First-principles data

## ScTiN in Pnma, (100) facet, film 10.6 angstroms in thickness
HSE06 results
remark: doubtful: the cells may differ in a second way, such as a distortion that only some of them made, so their differences needn't come from the stated change
density of states within about 0.2 eV of the Fermi level: 0.411 states/eV per atom